Simulation summary

[r²SCAN] tetragonal Al2GeSe (space group I-42d), (101) surface plane, outermost layer a half layer of Al, subsurface Ge and, on the other side, outermost layer a half layer of Al, subsurface Se: surface energy γ̄ (mean of top and bottom surfaces) = 0.90 J/m^2, height of occupied surface states above the valence-band maximum (VBM) = 0.28 eV, lowest empty surface level below the bottom of the conduction band = 0.25 eV, directionally averaged mean tensile surface stress f = 1.1 N/m
[r²SCAN] hexagonal InPdY (space group P-62m), (11-20) surface plane, outermost layer Y, subsurface 3 Pd and, on the other side, outermost layer 2 Y, subsurface In: surface energy γ̄ (mean of top and bottom surfaces) = 1.35 J/m^2, directionally averaged mean tensile surface stress f = 0.5 N/m
[r²SCAN] EuAuIn2 (space group Cmcm), (001) surface, ending in EuAu over In and, on the other side, ending in In over In: surface energy γ̄ (mean of top and bottom surfaces) = 0.92 J/m^2, directionally averaged mean tensile surface stress f = 0.5 N/m
[r²SCAN] rhombohedral In4PdRh3 (space group R-3m), (10-11) surface plane, outermost layer Pd, subsurface In and, on the other side, outermost layer In, subsurface Rh, In, Rh, In and Rh: surface energy γ̄ (mean of top and bottom surfaces) = 1.38 J/m^2, directionally averaged mean tensile surface stress f = 1.7 N/m
[r²SCAN] hexagonal Au2Nb (space group P6/mmm), (0001) surface plane, outermost layer Nb, subsurface 2 Au and, on the other side, outermost layer 2 Au, subsurface Nb: surface energy γ̄ (mean of top and bottom surfaces) = 1.72 J/m^2, directionally averaged mean tensile surface stress f = 1.7 N/m
[r²SCAN] monoclinic Cu3CoP4O16 (space group Pm), (10-1) surface plane, outermost layer O, subsurface 2 O and, on the other side, outermost layer 3 O, subsurface Cu: surface energy γ̄ (mean of top and bottom surfaces) = 0.37 J/m^2, directionally averaged mean tensile surface stress f = 0.3 N/m
[r²SCAN] tetragonal Ga2Ta3 (space group P4/mbm), (211) surface plane, outermost layer Ta, subsurface 2 Ga and, on the other side, outermost layer Ta, subsurface Ta and 2 Ga: surface energy γ̄ (mean of top and bottom surfaces) = 2.44 J/m^2, directionally averaged mean tensile surface stress f = 2.6 N/m
[r2SCAN+rVV10] rhombohedral InGeTe2 (space group R-3m), (10-11) surface plane, outermost layer In, subsurface Te and, on the other side, outermost layer Te, subsurface Ge: surface energy γ̄ (mean of top and bottom surfaces) = 0.43 J/m^2, directionally averaged mean tensile surface stress f = 0.5 N/m
[r²SCAN] monoclinic V4Ba12O19 (space group C2/m), (111) surface plane, outermost layer O, subsurface 2 O and, on the other side, outermost layer 2 O, subsurface Ba and BaO2: surface energy γ̄ (mean of top and bottom surfaces) = 0.57 J/m^2, directionally averaged mean tensile surface stress f = 0.2 N/m
[r²SCAN] Zr3NiO (space group Cmcm), (010) surface, ending in 2 O over Zr and, on the other side, ending in Zr over 2 Zr: surface energy γ̄ (mean of top and bottom surfaces) = 1.67 J/m^2, directionally averaged mean tensile surface stress f = 0.5 N/m
[r²SCAN] monoclinic AlCu2Se2S (space group Cc), (110) surface plane, outermost layer Cu, subsurface Se and, on the other side, outermost layer Se, subsurface Al and Se: surface energy γ̄ (mean of top and bottom surfaces) = 0.55 J/m^2, directionally averaged mean tensile surface stress f = 0.3 N/m
[r2SCAN+rVV10] triclinic VAgP2Se6 (space group P1), (001) surface plane, outermost layer Se, subsurface 2 Se and, on the other side, outermost layer 3 Se, subsurface P: surface energy γ̄ (mean of top and bottom surfaces) = 0.15 J/m^2, energy per unit area to cleave the crystal = 18.2 meV/Å², directionally averaged mean tensile surface stress f = 0.0 N/m